DFT results

According to DFT-r2SCAN, Na₄Rb₂AsP (Pmm2) (remark: doubtful) has a harmonic average of the effective mass of holes over crystal directions of 1.208 m_0. At the DFT-r2SCAN level, Na_Si in quartz (silica) (P3₂21) (x_Na = 11.1%) (remark: doubtful: the cells may differ in a second way, such as a distortion that only some of them made, so their differences needn't come from the stated change) shows a mean dopant–neighbour distance over the 4 closest atoms of 2.254 Å and a relative change in mean atomic volume of 7.544 %. According to optB88-vdW, the (101) surface of Hf5TaFe4 (P4/mmm) (9.2 Å film) has a calculated E_g of 0.0 eV. At the DFT-HSE06 level, a film, in (112̄0) orientation, of CuNiLa₂O₆ (about 11 Å thick, with sulfur in place of the outermost oxygen) shows a calculated E_g of 0.0 eV. According to DFT-HSE06, Mo_W (4-fold site) in W₂AgErO₈ (C2/m) (1 of 4 replaced) (remark: doubtful: the cell isn't fully relaxed) has a calculated widest band gap in the vicinity of the Fermi level of 4.165 eV, a calculated HOMO-LUMO energy gap ΔE_HL of 4.165 eV, a total magnetic moment per cell of 6 μ_B and a maximum spin magnetic moment on a single atom of 2.976 μ_B. At the DFT-PBEsol level, the (001) surface of Mo₈WTa₂ (C2/m) (6.8 Å thick) shows an E_surf of 3.6 J m-2. According to PET-OMat-S (machine-learned potential), TaZrHfTe₆ (Cm) (remark: doubtful: it includes the strain energy of another functional's geometry) has a ΔH_f of -0.7 eV per atom. According to DFT-r2SCAN, Ge_Sn in Sn₄AgRu (Fmmm) (1 of 16 replaced) has an electronic DOS in a window of about ±0.4 eV centered on the Fermi energy of 0.350 states/eV per atom.